DFT results

Within DD-PBE0 on HSE06 geometries, Tc on Ga's site in InGaZnO4 (P2/m) (Ga and Zn ordered in rows, charge +3, spin 1/2, about Cs symmetry, nucleus: Zn with 4 O at 1.91 to 2.07 Å, 3.34 Å from the atom with the most spin, mean of 2 alike) is found to have a CQ(⁶⁷Zn) of 15.3 MHz and an integrated spin magnetization in the atom's Voronoi volume of 0.001 electrons. Within RPBE ΔSCF on r2SCAN+rVV10 geometries, a C atom (bonded to 3 H and N; one of 2 alike) of intact adsorbed HNMe2 on bare Ru(0001) (coverage 0.99 per nm²) (remark: not checked against measurements) is found to have a core-level C 1s binding-energy shift (relative to C bonded to 3 H and N in gaseous HNMe2, after adding the adsorbate-free surface's work function) of -0.94 eV. The Al–F complex (Al_Si–F_i) in α-quartz silicon dioxide (P3221) (charge +1, spin 1/2, about C1 symmetry, nucleus: Al with 4 O at 1.66 to 1.86 Å, part of the defect, 1.74 Å from the atom with the most spin) was studied in HSE (remark: a lower, rearranged state exists; HSE06, which gave the structure, may spread the hole too far; the isotropic part lacks core polarization), where its ²⁷Al isotropic hyperfine coupling constant equals -37.4 MHz and its ²⁷Al dipolar hyperfine coupling b (A∥ = a_iso + 2b) equals 1.07 MHz. Within HISS, Mn substituting for Hf (MnHf) in monoclinic hafnia (μ_tot(q = -1) = 4 μB, μ_tot(q = -2) = 5 μB) (remark: the host also self-traps holes; such values missed their lab check) is found to have a vertical luminescence energy for valence-band hole capture, initial defect charge -2 of 1.67 eV and a vertical excitation energy from the VBM to the defect level, initial charge state -1 of 4.97 eV.